compound	symmetry	case	theory	remark	result	lab value
CdGa2SnAs4	I-4	temperature: 300	Boltzmann equation in r2SCAN+rVV10	-	mean lattice thermal conductivity in r2SCAN with dispersion forces at 300 K 11.9 W/(m K); lattice thermal conductivity in its worst direction at 300 K by the Boltzmann equation in r2SCAN 10.92 W/(m K); ratio of the best direction's lattice thermal conductivity to the worst's at 300 K by the Boltzmann equation in r2SCAN 1.13; mean width of the phonons, as a share of their frequency, at 300 K by the Boltzmann equation in r2SCAN 0.92 %; share of the lattice thermal conductivity that is tunnelling between modes at 300 K by the Boltzmann equation in r2SCAN 0.73 %	-
InGa7Se11	P1	temperature: 300	Boltzmann equation in r2SCAN+rVV10	-	mean lattice thermal conductivity in r2SCAN with dispersion forces at 300 K 1.16 W/(m K); lattice thermal conductivity in its worst direction at 300 K by the Boltzmann equation in r2SCAN 1.00 W/(m K); ratio of the best direction's lattice thermal conductivity to the worst's at 300 K by the Boltzmann equation in r2SCAN 1.30; mean width of the phonons, as a share of their frequency, at 300 K by the Boltzmann equation in r2SCAN 2.20 %; share of the lattice thermal conductivity that is tunnelling between modes at 300 K by the Boltzmann equation in r2SCAN 12.00 %	-
Be3SiAs2Po2	P-4m2	temperature: 300	Boltzmann equation in r2SCAN+rVV10	-	mean lattice thermal conductivity in r2SCAN with dispersion forces at 300 K 43.9 W/(m K); lattice thermal conductivity in its worst direction at 300 K by the Boltzmann equation in r2SCAN 20.94 W/(m K); ratio of the best direction's lattice thermal conductivity to the worst's at 300 K by the Boltzmann equation in r2SCAN 2.64; mean width of the phonons, as a share of their frequency, at 300 K by the Boltzmann equation in r2SCAN 0.30 %; share of the lattice thermal conductivity that is tunnelling between modes at 300 K by the Boltzmann equation in r2SCAN 0.00 %	-
Be5Sb2SiTe4	P-4m2	temperature: 300	Boltzmann equation in r2SCAN+rVV10	-	mean lattice thermal conductivity in r2SCAN with dispersion forces at 300 K 55.0 W/(m K); lattice thermal conductivity in its worst direction at 300 K by the Boltzmann equation in r2SCAN 36.23 W/(m K); ratio of the best direction's lattice thermal conductivity to the worst's at 300 K by the Boltzmann equation in r2SCAN 1.78; mean width of the phonons, as a share of their frequency, at 300 K by the Boltzmann equation in r2SCAN 0.23 %; share of the lattice thermal conductivity that is tunnelling between modes at 300 K by the Boltzmann equation in r2SCAN 0.16 %	-
CsGaSnTe4	P4/n	temperature: 300	Boltzmann equation in r2SCAN+rVV10	-	mean lattice thermal conductivity in r2SCAN with dispersion forces at 300 K 0.63 W/(m K); lattice thermal conductivity in its worst direction at 300 K by the Boltzmann equation in r2SCAN 0.40 W/(m K); ratio of the best direction's lattice thermal conductivity to the worst's at 300 K by the Boltzmann equation in r2SCAN 2.70; mean width of the phonons, as a share of their frequency, at 300 K by the Boltzmann equation in r2SCAN 4.47 %; share of the lattice thermal conductivity that is tunnelling between modes at 300 K by the Boltzmann equation in r2SCAN 16.07 %	-
zinc-blende CdTe	F-43m	temperature: 300	Boltzmann equation in r2SCAN+rVV10	-	mean lattice thermal conductivity in r2SCAN with dispersion forces at 300 K 5.6 W/(m K); lattice thermal conductivity in its worst direction at 300 K by the Boltzmann equation in r2SCAN 5.60 W/(m K); ratio of the best direction's lattice thermal conductivity to the worst's at 300 K by the Boltzmann equation in r2SCAN 1.00; mean width of the phonons, as a share of their frequency, at 300 K by the Boltzmann equation in r2SCAN 2.70 %; share of the lattice thermal conductivity that is tunnelling between modes at 300 K by the Boltzmann equation in r2SCAN 1.59 %	thermal conductivity = 6.28 W/(m K) (lattice part)
B3 BeTe	-	temperature: 300	Boltzmann equation in r2SCAN+rVV10	-	mean lattice thermal conductivity in r2SCAN with dispersion forces at 300 K 83.4 W/(m K); lattice thermal conductivity in its worst direction at 300 K by the Boltzmann equation in r2SCAN 83.42 W/(m K); ratio of the best direction's lattice thermal conductivity to the worst's at 300 K by the Boltzmann equation in r2SCAN 1.00; mean width of the phonons, as a share of their frequency, at 300 K by the Boltzmann equation in r2SCAN 0.20 %; share of the lattice thermal conductivity that is tunnelling between modes at 300 K by the Boltzmann equation in r2SCAN 0.26 %	-
Si2TeS3	C2	temperature: 300	Boltzmann equation in r2SCAN+rVV10	-	mean lattice thermal conductivity in r2SCAN with dispersion forces at 300 K 8.2 W/(m K); lattice thermal conductivity in its worst direction at 300 K by the Boltzmann equation in r2SCAN 6.62 W/(m K); ratio of the best direction's lattice thermal conductivity to the worst's at 300 K by the Boltzmann equation in r2SCAN 1.61; mean width of the phonons, as a share of their frequency, at 300 K by the Boltzmann equation in r2SCAN 0.71 %; share of the lattice thermal conductivity that is tunnelling between modes at 300 K by the Boltzmann equation in r2SCAN 0.59 %	-
ZnIn2SnP4	Pmn2_1	temperature: 300	Boltzmann equation in r2SCAN+rVV10	-	mean lattice thermal conductivity in r2SCAN with dispersion forces at 300 K 37.1 W/(m K); lattice thermal conductivity in its worst direction at 300 K by the Boltzmann equation in r2SCAN 34.64 W/(m K); ratio of the best direction's lattice thermal conductivity to the worst's at 300 K by the Boltzmann equation in r2SCAN 1.12; mean width of the phonons, as a share of their frequency, at 300 K by the Boltzmann equation in r2SCAN 0.34 %; share of the lattice thermal conductivity that is tunnelling between modes at 300 K by the Boltzmann equation in r2SCAN 0.26 %	-
Tb2CoGeO6	P21/c	temperature: 300	Boltzmann equation in r2SCAN+rVV10	without scattering by spins	mean lattice thermal conductivity in r2SCAN with dispersion forces at 300 K 6.9 W/(m K); lattice thermal conductivity in its worst direction at 300 K by the Boltzmann equation in r2SCAN 6.44 W/(m K); ratio of the best direction's lattice thermal conductivity to the worst's at 300 K by the Boltzmann equation in r2SCAN 1.17	-
KBaHgAs	F-43m	temperature: 300	Boltzmann equation in r2SCAN+rVV10	-	mean lattice thermal conductivity in r2SCAN with dispersion forces at 300 K 0.47 W/(m K); lattice thermal conductivity in its worst direction at 300 K by the Boltzmann equation in r2SCAN 0.47 W/(m K); ratio of the best direction's lattice thermal conductivity to the worst's at 300 K by the Boltzmann equation in r2SCAN 1.00; mean width of the phonons, as a share of their frequency, at 300 K by the Boltzmann equation in r2SCAN 7.44 %; share of the lattice thermal conductivity that is tunnelling between modes at 300 K by the Boltzmann equation in r2SCAN 20.26 %	-
Cs2AlBi2	Pnma	temperature: 300	Boltzmann equation in r2SCAN+rVV10	-	mean lattice thermal conductivity in r2SCAN with dispersion forces at 300 K 0.29 W/(m K); mean width of the phonons, as a share of their frequency, at 300 K by the Boltzmann equation in r2SCAN 3.81 %; share of the lattice thermal conductivity that is tunnelling between modes at 300 K by the Boltzmann equation in r2SCAN 21.59 %	-
Cs2RbInBiAs	Ima2	temperature: 300	Boltzmann equation in r2SCAN+rVV10	-	mean lattice thermal conductivity in r2SCAN with dispersion forces at 300 K 0.35 W/(m K); lattice thermal conductivity in its worst direction at 300 K by the Boltzmann equation in r2SCAN 0.24 W/(m K); ratio of the best direction's lattice thermal conductivity to the worst's at 300 K by the Boltzmann equation in r2SCAN 2.02; mean width of the phonons, as a share of their frequency, at 300 K by the Boltzmann equation in r2SCAN 4.54 %; share of the lattice thermal conductivity that is tunnelling between modes at 300 K by the Boltzmann equation in r2SCAN 20.12 %	-
ScAlBr6	R3	temperature: 300	Boltzmann equation in r2SCAN+rVV10	-	mean lattice thermal conductivity in r2SCAN with dispersion forces at 300 K 1.99 W/(m K); lattice thermal conductivity in its worst direction at 300 K by the Boltzmann equation in r2SCAN 0.67 W/(m K); ratio of the best direction's lattice thermal conductivity to the worst's at 300 K by the Boltzmann equation in r2SCAN 3.97; mean width of the phonons, as a share of their frequency, at 300 K by the Boltzmann equation in r2SCAN 3.55 %; share of the lattice thermal conductivity that is tunnelling between modes at 300 K by the Boltzmann equation in r2SCAN 6.29 %	-
ZnGa2GeP4	I-42m	temperature: 300	Boltzmann equation in r2SCAN+rVV10	-	mean lattice thermal conductivity in r2SCAN with dispersion forces at 300 K 59.0 W/(m K); lattice thermal conductivity in its worst direction at 300 K by the Boltzmann equation in r2SCAN 58.73 W/(m K); ratio of the best direction's lattice thermal conductivity to the worst's at 300 K by the Boltzmann equation in r2SCAN 1.01; mean width of the phonons, as a share of their frequency, at 300 K by the Boltzmann equation in r2SCAN 0.57 %; share of the lattice thermal conductivity that is tunnelling between modes at 300 K by the Boltzmann equation in r2SCAN 0.36 %	-
WAs2Te2	P3m1	temperature: 300	Boltzmann equation in r2SCAN+rVV10	-	mean lattice thermal conductivity in r2SCAN with dispersion forces at 300 K 16.6 W/(m K); lattice thermal conductivity in its worst direction at 300 K by the Boltzmann equation in r2SCAN 0.34 W/(m K); ratio of the best direction's lattice thermal conductivity to the worst's at 300 K by the Boltzmann equation in r2SCAN 72.13; mean width of the phonons, as a share of their frequency, at 300 K by the Boltzmann equation in r2SCAN 0.40 %; share of the lattice thermal conductivity that is tunnelling between modes at 300 K by the Boltzmann equation in r2SCAN 0.00 %	-
ordered Ga0.5Al0.5Sb	P-4m2	temperature: 300	Boltzmann equation in r2SCAN+rVV10	-	mean lattice thermal conductivity in r2SCAN with dispersion forces at 300 K 42.3 W/(m K); lattice thermal conductivity in its worst direction at 300 K by the Boltzmann equation in r2SCAN 39.45 W/(m K); ratio of the best direction's lattice thermal conductivity to the worst's at 300 K by the Boltzmann equation in r2SCAN 1.11; mean width of the phonons, as a share of their frequency, at 300 K by the Boltzmann equation in r2SCAN 0.42 %; share of the lattice thermal conductivity that is tunnelling between modes at 300 K by the Boltzmann equation in r2SCAN 0.10 %	-
Mg3VS4	R-3m	temperature: 300	Boltzmann equation in r2SCAN+rVV10	without scattering by spins	mean lattice thermal conductivity in r2SCAN with dispersion forces at 300 K 10.4 W/(m K); lattice thermal conductivity in its worst direction at 300 K by the Boltzmann equation in r2SCAN 9.29 W/(m K); ratio of the best direction's lattice thermal conductivity to the worst's at 300 K by the Boltzmann equation in r2SCAN 1.19	-
rock-salt MgS	-	temperature: 300	Boltzmann equation in r2SCAN+rVV10	-	mean lattice thermal conductivity in r2SCAN with dispersion forces at 300 K 19.0 W/(m K); lattice thermal conductivity in its worst direction at 300 K by the Boltzmann equation in r2SCAN 19.05 W/(m K); ratio of the best direction's lattice thermal conductivity to the worst's at 300 K by the Boltzmann equation in r2SCAN 1.00; mean width of the phonons, as a share of their frequency, at 300 K by the Boltzmann equation in r2SCAN 1.21 %; share of the lattice thermal conductivity that is tunnelling between modes at 300 K by the Boltzmann equation in r2SCAN 0.98 %	-
IrAsS	Pca2_1	temperature: 300	Boltzmann equation in r2SCAN+rVV10	-	mean lattice thermal conductivity in r2SCAN with dispersion forces at 300 K 38.8 W/(m K); lattice thermal conductivity in its worst direction at 300 K by the Boltzmann equation in r2SCAN 36.65 W/(m K); ratio of the best direction's lattice thermal conductivity to the worst's at 300 K by the Boltzmann equation in r2SCAN 1.11; mean width of the phonons, as a share of their frequency, at 300 K by the Boltzmann equation in r2SCAN 0.20 %; share of the lattice thermal conductivity that is tunnelling between modes at 300 K by the Boltzmann equation in r2SCAN 0.13 %	-
berlinite-type BPO4	-	temperature: 300	Boltzmann equation in r2SCAN+rVV10	-	mean lattice thermal conductivity in r2SCAN with dispersion forces at 300 K 16.0 W/(m K); lattice thermal conductivity in its worst direction at 300 K by the Boltzmann equation in r2SCAN 11.69 W/(m K); ratio of the best direction's lattice thermal conductivity to the worst's at 300 K by the Boltzmann equation in r2SCAN 2.12; mean width of the phonons, as a share of their frequency, at 300 K by the Boltzmann equation in r2SCAN 0.96 %; share of the lattice thermal conductivity that is tunnelling between modes at 300 K by the Boltzmann equation in r2SCAN 2.96 %	-
CsAg3Hg2SnAs4Se12	P1	temperature: 300	Boltzmann equation in r2SCAN+rVV10	-	mean lattice thermal conductivity in r2SCAN with dispersion forces at 300 K 0.23 W/(m K); lattice thermal conductivity in its worst direction at 300 K by the Boltzmann equation in r2SCAN 0.21 W/(m K); ratio of the best direction's lattice thermal conductivity to the worst's at 300 K by the Boltzmann equation in r2SCAN 1.19; mean width of the phonons, as a share of their frequency, at 300 K by the Boltzmann equation in r2SCAN 6.53 %; share of the lattice thermal conductivity that is tunnelling between modes at 300 K by the Boltzmann equation in r2SCAN 58.28 %	-
α-BeSO4	-	temperature: 300	Boltzmann equation in r2SCAN+rVV10	-	mean lattice thermal conductivity in r2SCAN with dispersion forces at 300 K 19.3 W/(m K); lattice thermal conductivity in its worst direction at 300 K by the Boltzmann equation in r2SCAN 17.62 W/(m K); ratio of the best direction's lattice thermal conductivity to the worst's at 300 K by the Boltzmann equation in r2SCAN 1.14; mean width of the phonons, as a share of their frequency, at 300 K by the Boltzmann equation in r2SCAN 1.01 %; share of the lattice thermal conductivity that is tunnelling between modes at 300 K by the Boltzmann equation in r2SCAN 0.70 %	-
PbInSeI	R3m	temperature: 300	Boltzmann equation in r2SCAN+rVV10	-	mean lattice thermal conductivity in r2SCAN with dispersion forces at 300 K 0.61 W/(m K); lattice thermal conductivity in its worst direction at 300 K by the Boltzmann equation in r2SCAN 0.57 W/(m K); ratio of the best direction's lattice thermal conductivity to the worst's at 300 K by the Boltzmann equation in r2SCAN 1.09; mean width of the phonons, as a share of their frequency, at 300 K by the Boltzmann equation in r2SCAN 7.00 %; share of the lattice thermal conductivity that is tunnelling between modes at 300 K by the Boltzmann equation in r2SCAN 16.00 %	-
ordered CdIn3SnAs0.5P4.5	P2	temperature: 300	Boltzmann equation in r2SCAN+rVV10	-	mean lattice thermal conductivity in r2SCAN with dispersion forces at 300 K 22.6 W/(m K); lattice thermal conductivity in its worst direction at 300 K by the Boltzmann equation in r2SCAN 22.16 W/(m K); ratio of the best direction's lattice thermal conductivity to the worst's at 300 K by the Boltzmann equation in r2SCAN 1.03; mean width of the phonons, as a share of their frequency, at 300 K by the Boltzmann equation in r2SCAN 0.47 %	-
Al3AsSe3	R3m	temperature: 300	Boltzmann equation in r2SCAN+rVV10	-	mean lattice thermal conductivity in r2SCAN with dispersion forces at 300 K 14.9 W/(m K); lattice thermal conductivity in its worst direction at 300 K by the Boltzmann equation in r2SCAN 14.26 W/(m K); ratio of the best direction's lattice thermal conductivity to the worst's at 300 K by the Boltzmann equation in r2SCAN 1.14; mean width of the phonons, as a share of their frequency, at 300 K by the Boltzmann equation in r2SCAN 0.59 %; share of the lattice thermal conductivity that is tunnelling between modes at 300 K by the Boltzmann equation in r2SCAN 0.78 %	-
GaGe4As	P3m1	temperature: 300	Boltzmann equation in r2SCAN+rVV10	-	mean lattice thermal conductivity in r2SCAN with dispersion forces at 300 K 43.6 W/(m K); lattice thermal conductivity in its worst direction at 300 K by the Boltzmann equation in r2SCAN 41.36 W/(m K); ratio of the best direction's lattice thermal conductivity to the worst's at 300 K by the Boltzmann equation in r2SCAN 1.08; mean width of the phonons, as a share of their frequency, at 300 K by the Boltzmann equation in r2SCAN 0.48 %; share of the lattice thermal conductivity that is tunnelling between modes at 300 K by the Boltzmann equation in r2SCAN 0.36 %	-
K3V5O14	P-1	temperature: 300	Boltzmann equation in r2SCAN+rVV10	-	mean lattice thermal conductivity in r2SCAN with dispersion forces at 300 K 0.82 W/(m K); lattice thermal conductivity in its worst direction at 300 K by the Boltzmann equation in r2SCAN 0.61 W/(m K); ratio of the best direction's lattice thermal conductivity to the worst's at 300 K by the Boltzmann equation in r2SCAN 1.64; mean width of the phonons, as a share of their frequency, at 300 K by the Boltzmann equation in r2SCAN 4.85 %; share of the lattice thermal conductivity that is tunnelling between modes at 300 K by the Boltzmann equation in r2SCAN 35.67 %	-
AlSiS3	R-3	temperature: 300	Boltzmann equation in r2SCAN+rVV10	-	mean lattice thermal conductivity in r2SCAN with dispersion forces at 300 K 13.4 W/(m K); lattice thermal conductivity in its worst direction at 300 K by the Boltzmann equation in r2SCAN 2.69 W/(m K); ratio of the best direction's lattice thermal conductivity to the worst's at 300 K by the Boltzmann equation in r2SCAN 6.95; mean width of the phonons, as a share of their frequency, at 300 K by the Boltzmann equation in r2SCAN 1.11 %; share of the lattice thermal conductivity that is tunnelling between modes at 300 K by the Boltzmann equation in r2SCAN 1.83 %	-
RbTiTaO5	Pnma	temperature: 300	Boltzmann equation in r2SCAN+rVV10	-	mean lattice thermal conductivity in r2SCAN with dispersion forces at 300 K 2.87 W/(m K); lattice thermal conductivity in its worst direction at 300 K by the Boltzmann equation in r2SCAN 1.17 W/(m K); ratio of the best direction's lattice thermal conductivity to the worst's at 300 K by the Boltzmann equation in r2SCAN 4.18; mean width of the phonons, as a share of their frequency, at 300 K by the Boltzmann equation in r2SCAN 2.56 %; share of the lattice thermal conductivity that is tunnelling between modes at 300 K by the Boltzmann equation in r2SCAN 12.70 %	-
PtSnS4	R-3m	temperature: 300	Boltzmann equation in r2SCAN+rVV10	-	mean lattice thermal conductivity in r2SCAN with dispersion forces at 300 K 36.8 W/(m K); lattice thermal conductivity in its worst direction at 300 K by the Boltzmann equation in r2SCAN 1.50 W/(m K); ratio of the best direction's lattice thermal conductivity to the worst's at 300 K by the Boltzmann equation in r2SCAN 36.17; mean width of the phonons, as a share of their frequency, at 300 K by the Boltzmann equation in r2SCAN 1.00 %; share of the lattice thermal conductivity that is tunnelling between modes at 300 K by the Boltzmann equation in r2SCAN 0.00 %	-
RaGe2Te3Se2	Fd-3m	temperature: 300	Boltzmann equation in r2SCAN+rVV10	-	mean lattice thermal conductivity in r2SCAN with dispersion forces at 300 K 0.34 W/(m K); lattice thermal conductivity in its worst direction at 300 K by the Boltzmann equation in r2SCAN 0.34 W/(m K); ratio of the best direction's lattice thermal conductivity to the worst's at 300 K by the Boltzmann equation in r2SCAN 1.00; mean width of the phonons, as a share of their frequency, at 300 K by the Boltzmann equation in r2SCAN 4.81 %; share of the lattice thermal conductivity that is tunnelling between modes at 300 K by the Boltzmann equation in r2SCAN 29.03 %	-